First-principles data

HfNbN2 in R-3m, neutral N vacancy
functional: GGA-PBEsol
change of the net moment by a vacancy: 0.00 μB

Cr2O5Te in P-1, neutral Te vacancy
functional: r2SCAN meta-GGA
change of the net moment by a vacancy: 0.02 μB